Computed values

crystal, space group, system, method, remark, ⁷⁷Se isotropic hyperfine constant a_iso [MHz], anisotropic ⁷⁷Se hyperfine coupling constant b (A∥ = a + 2b) [MHz]
zinc-blende GaAs, #216, "(Se_As + N_As) complex, charge 0, spin 1/2, about Cs symmetry, nucleus: Se with 4 Ga at 2.53 to 2.70 Å, part of the defect, 2.7 Å from the atom with the most spin", PBEsol on HSE06 geometries, "this charge is never the stable one; the cell is far too small for this state; rough, as it's sensitive to the k-mesh; the isotropic part lacks core polarization; in a test radical the isotropic part was over 25% off the all-electron value", 16.1, 5.22